Computed values

compound & case & functional & remark & site-averaged oxygen K-edge X-ray absorption centroid shift (36 sites, each referenced to the same atom without the defect) [eV] & change in centroid energy of an atom's O K-edge absorption on introducing the defect, lowest of 36 sites [eV] & ΔE_centroid (O K-edge XAS, same atom with defect minus without, max over 36 sites) [eV] & 1σ dispersion of the change in X-ray absorption centroid position at the oxygen K edge over 36 sites [eV] & defect-induced shift of the O K-edge XANES centroid for the same atom (mean of the 7 sites with 2 In + 1 Zn coordination) [eV] & defect-induced shift of the O K-edge XANES centroid for the same atom (mean of the 4 sites with 1 In + 1 Ga coordination) [eV] \\
\hline
amorphous InGaZnO4 (cooled at 270 K/ps) & hydroxyl's O at interstitial H (charge +1) & r2SCAN with half a core hole & such values missed their lab check; a learned potential made the glass; some sites include a lasting rearrangement of the glass & 1.34 & 0.76 & 2.02 & 0.29 & 1.33 & 1.54 \\